DFT results

When ZrNb2N3 (Immm) is calculated with MACE-MPA-0 (machine-learned potential), the ΔEf is -1.21 eV per atom.
When ε-FeSi is calculated with SevenNet-l3i5 (machine-learned potential), the ΔEf is -0.55 eV per atom. Experimentally, it has a formation enthalpy of -78.8 kJ/mol (298.15 K).
When SnSi4Ge5 (I-4) is calculated with rSCAN, the ΔEf is 0.04 eV per atom.
When orthorhombic PdSi is calculated with DFT-PBE, the ΔEf is -0.54 eV per atom. Experimentally, it has a formation enthalpy of -0.3 eV/atom.